DFT results

Within PET-OMat-S (machine-learned potential), InGeGaTe3 in I4mm (-1% biaxial strain in the (100) plane) is found to have a lowest optical phonon at the zone centre (negative if imaginary) of -64.55 cm⁻¹.

BaRuPb₂O₆ in R3̄, #148 was studied in HSE06, where its lowest optical phonon at the zone centre (negative if imaginary) equals -517.8 cm⁻¹.

HgSiF₆ in R3̄, #148 was studied in PBEsol+D3, where its lowest optical phonon at the zone centre (negative if imaginary) equals 108.2 cm⁻¹.

RaMgPH in P3m1, #156 (-1% (0001) biaxial strain) was studied in r²SCAN+D3(BJ), where its lowest optical phonon at the zone centre (negative if imaginary) equals 124.8 cm⁻¹, its mean electronic relative permittivity equals 6.691, its long-wavelength refractive index (mean over directions) equals 2.587 and its birefringence (extraordinary less ordinary index) equals -0.055.

Within SevenNet-l3i5 (machine-learned potential), MnIr₂ in Cmmm, #65 (under uniaxial strain of +3.6% in the [010] direction, other dimensions fixed) is found to have a lowest optical phonon at the zone centre (negative if imaginary) of 69.64 cm⁻¹.

beta-BaZrF₆ was studied in HSE06, where its lowest optical phonon at the zone centre (negative if imaginary) equals 37.99 cm⁻¹.

Within r2SCAN, NaMoAl₂F₆ in Fm3̄m, #225 (in the unit cell of NaMoTl₂F₆) is found to have a lowest optical phonon at the zone centre (negative if imaginary) of -135.9 cm⁻¹.

Within AM05, CrCu₃ in Fm3̄m, #225 (remark: not the ground state) is found to have a lowest optical phonon at the zone centre (negative if imaginary) of 169.9 cm⁻¹.

Within PET-MAD-S 1.6 (machine-learned potential), In3Ga2P2As3 in C2 (on the lattice of In3Ga2P2Sb3) is found to have a lowest optical phonon at the zone centre (negative if imaginary) of 73.81 cm⁻¹.

Within rev-vdW-DF2, SnSTe in P6₃mc, #186 is found to have a lowest optical phonon at the zone centre (negative if imaginary) of 26.66 cm⁻¹.

Within PBEsol, Ag₂CdVTe₄ in I4̄2m, #121 (-1% [001] uniaxial strain) is found to have a lowest optical phonon at the zone centre (negative if imaginary) of 29.56 cm⁻¹.

cuprite Cu₂O (+3% (110) biaxial strain) was studied in PBEsol, where its lowest optical phonon at the zone centre (negative if imaginary) equals 61.30 cm⁻¹.

LiHfIrPb in F4̄3m, #216 was studied in PET-OMat-S (machine-learned potential), where its lowest optical phonon at the zone centre (negative if imaginary) equals 127.5 cm⁻¹.

Cs3RbNa2Sb2 in P3m1 was studied in HSE06, where its lowest optical phonon at the zone centre (negative if imaginary) equals 31.03 cm⁻¹.

MgZn2O3 in Cmc21 was studied in r2SCAN, where its lowest optical phonon at the zone centre (negative if imaginary) equals 108.4 cm⁻¹, its mean electronic relative permittivity equals 3.630 and its long-wavelength refractive index (mean over directions) equals 1.905.

Ti₄W₅ in P3̄m1, #164 was studied in HSE06, where its lowest optical phonon at the zone centre (negative if imaginary) equals 75.62 cm⁻¹.

Within PBEsol, ZnPd₅As in P4/mmm, #123 (in the unit cell of MgPd₅As) is found to have a lowest optical phonon at the zone centre (negative if imaginary) of 84.75 cm⁻¹.

Sr2NH in P-3m1 (on the lattice of Ba2NH) was studied in PET-MAD-S 1.6 (machine-learned potential), where its lowest optical phonon at the zone centre (negative if imaginary) equals 91.25 cm⁻¹.

Zn₂GeO₄ in I4̄2m, #121 was studied in r2SCAN, where its lowest optical phonon at the zone centre (negative if imaginary) equals 139.1 cm⁻¹, its mean electronic relative permittivity equals 3.350, its long-wavelength refractive index (mean over directions) equals 1.830 and its birefringence (extraordinary less ordinary index) equals 0.014. When Zn2GeO4 (hexagonal, R-3) is measured, the refractive index is 1.769 (at 589 nm, in the basal plane).

ZrPdAuSn in F4̄3m, #216 (in the unit cell of ZrPdCuSn) was studied in HSE12s, where its lowest optical phonon at the zone centre (negative if imaginary) equals 108.0 cm⁻¹.

Within PBEsol, ordered Ba₀.₂₅Ca₀.₇₅S in Cmmm, #65 (applied [001]–[100] shear of +4.5%) is found to have a lowest optical phonon at the zone centre (negative if imaginary) of 82.91 cm⁻¹, a mean electronic relative permittivity of 5.228 and a long-wavelength refractive index (mean over directions) of 2.287.

ordered Cu₃Te₁.₅Se₀.₅ in R3, #146 was studied in PBEsol, where its lowest optical phonon at the zone centre (negative if imaginary) equals 47.50 cm⁻¹.

Within PBEsol, LiLuOS in P4/nmm, #129 (in the unit cell of LiLaOS) is found to have a lowest optical phonon at the zone centre (negative if imaginary) of -70.83 cm⁻¹.

Ca₂SeH₂ in I4/mmm, #139 was studied in PBEsol, where its lowest optical phonon at the zone centre (negative if imaginary) equals 121.4 cm⁻¹, its mean electronic relative permittivity equals 5.778, its long-wavelength refractive index (mean over directions) equals 2.404 and its birefringence (extraordinary less ordinary index) equals 0.029.

Within HSE06, VTiSi₂C₄ in P3m1, #156 (in the unit cell of WTiSi₂C₄) is found to have a lowest optical phonon at the zone centre (negative if imaginary) of 103.2 cm⁻¹.

Within PBEsol, CaScCu₂Ge₂ in P3̄m1, #164 is found to have a lowest optical phonon at the zone centre (negative if imaginary) of 47.37 cm⁻¹, a resistivity from phonons at 300 K (in the basal plane) of 30.79 μΩ cm, a resistivity from phonons at 300 K (along c) of 100.6 μΩ cm, an electron-phonon coupling constant λ of 0.657 and an electrons' mean free path at 300 K of 7.000 nm.

WC-type ZrSe was studied in GFN1-xTB (tight binding), where its lowest optical phonon at the zone centre (negative if imaginary) equals 129.3 cm⁻¹.

Within PBEsol, Ca4ClF7 in Pm is found to have a lowest optical phonon at the zone centre (negative if imaginary) of 70.04 cm⁻¹, a mean electronic relative permittivity of 2.431 and a long-wavelength refractive index (mean over directions) of 1.559.

C15 LaIr₂ was studied in PBEsol, where its lowest optical phonon at the zone centre (negative if imaginary) equals 57.20 cm⁻¹.

In₄Al₃NP₆ in R3m, #160 was studied in PBEsol, where its lowest optical phonon at the zone centre (negative if imaginary) equals -46.85 cm⁻¹.

LaFeGa₅ in P4/mmm, #123 was studied in PET-OMat-S (machine-learned potential) (remark: not the ground state), where its lowest optical phonon at the zone centre (negative if imaginary) equals 53.33 cm⁻¹.

Si₂CN₄ in Aea2, #41 (+0.5% (001) biaxial strain) was studied in r2SCAN, where its lowest optical phonon at the zone centre (negative if imaginary) equals 108.8 cm⁻¹, its mean electronic relative permittivity equals 3.346 and its long-wavelength refractive index (mean over directions) equals 1.829.